Simulation summary

| Crystal | System | Theory | Result |
|---|---|---|---|
| activated complex through which NbBr5 and SiH2I2 exchange ligands in the gas phase to form NbBr4I and SiH2BrI | along the singlet reaction coordinate | ωB97X-D3(BJ) | r_Nb–Br (breaking bond) 2.71 Å; Mayer bond order of the breaking Nb–Br bond 0.62; r_Si–I (breaking bond) 2.71 Å; Mayer bond order of the breaking Si–I bond 0.64; distance between the Nb and I atoms of the bond being made 2.81 Å; Mayer bond order of the forming Nb-I bond 0.83 |
| product complex of the gas-phase ligand exchange NbBr5 + Al(N(CH3)2)3 → Nb(N(CH3)2)Br4 + Al(N(CH3)2)2Br | singlet state | ωB97X-D3(BJ) | scissile Nb–Br bond distance 4.24 Å; Mayer bond order of the Nb–Br bond broken in the reaction 0.03; scissile Al–N bond distance 3.80 Å; Mayer bond order of the Al–N bond broken in the reaction 0.00; r_Nb–N (bond formed during the reaction) 1.86 Å; niobium-nitrogen bond order from Mayer analysis for the bond that the reaction forms 1.41 |
| transition structure for gas-phase silyl-group transfer between NbBr5 and SiHCl3 to form Nb(SiCl3)Br4 and HBr | along the singlet reaction coordinate | ωB97X-D3(BJ) | r_Nb–Br (breaking bond) 2.98 Å; Mayer bond order of the breaking Nb–Br bond 0.50; r_H–Si (breaking bond) 1.87 Å; Mayer bond order of the breaking H–Si bond 0.18; distance between the Nb and Si atoms of the bond being made 2.72 Å; Mayer bond order of the forming Nb-Si bond 0.72 |